CsV₂Cl₈ (C2/m, No. 12)
functional: r2SCAN+U+rVV10
enthalpy of formation: -1.48 eV atom⁻¹

Ti₂FeCo₃ (R3̄m, No. 166)
functional: r2SCAN
enthalpy of formation: -0.24 eV atom⁻¹